DFT results

compound; space group; system; theory; calculated Eg [eV]
Co₂HfPd₂Zn₂Zr; P-4m2; -; HSE06; 0.0
KGaGeO4; I-4; -; DD-RSH-CAM; 7.7
GeO₂S₂Sr₂; C2/m; -; TASK; 3.2
Bi₂GaPb; Fm-3m; fixed GaSnBi₂ cell; HSE06; 0.0